DFT results

When Zr2Si3C5 in I-4m2 is calculated with PBEsol, the volume is 12.5 Å³/atom.

When Ag1 Ca8 Cd3 in P422, #89 (fixed Ca8Zn3Ag cell) is calculated with r²SCAN, the lowest optical phonon at the zone centre (negative if imaginary) is 17.25 cm⁻¹.

We ran GAM on La2 O3 Y1 in P-3m1, #164 ((0001) plane strained biaxially by +1.2%) and found that its density of states within about 0.2 eV of the Fermi level is 0.578 states/eV per atom, its energy relative to the unstrained cell is 1.625 meV/atom and its mean in-plane stress, positive in tension is 2.080 GPa.

When Pt1 Te5 in Cmmm, #65 is calculated with optPBE-vdW (remark: without LO-TO splitting), the top optical phonon is 152 cm-1.

We ran PBEsol on Fe1 O1 Pd1 Te1 in P4/nmm, #129 (at p = 3 GPa) and found that its change in volume is -2.624 %.

We ran PET-OMat-S (machine-learned potential) on Br6 In2 K1 La1 in R3, #146 and found that its volume is 41.9 Å³/atom.

We ran PBEsol on SrBi2ZrO6 in R3 and found that its mean electron mass is 0.87 m_e.

We ran PBEsol on theta-manganese mononitride ([110] axis strained uniaxially by -1.5%) and found that its density of states within about 0.4 eV of the Fermi level is 0.559 states/eV per atom, its highest zone-centre vibration of the computed cell is 500.2 cm⁻¹, its largest spin moment on one atom is 2.739 μB, its energy relative to the unstrained cell is 2.383 meV/atom and its uniaxial stress, positive in tension is -6.297 GPa. In the lab, unstrained MnN (θ, tetragonally distorted rocksalt, I4/mmm) shows an ordered moment of 3.3 μB (for Mn, 298 K, neutron powder diffraction).